Task: estimate the r2SCAN+rVV10 result for a free-standing (011) film of 8 cation layers cut from polar orthorhombic (Pca21) Hf0.5Zr0.5O2 (polar axis c, Hf and Zr in alternate planes, at +3% biaxial strain, with 1 × (OH⁻ added on the positive face and H⁺ added on the negative face) per 40 Å² cell) (remark: not checked against measurements).
Answer: percentage change from bulk in the separation of cation layers 7 and 8 (labelled from the positively polarised face) -13.0 %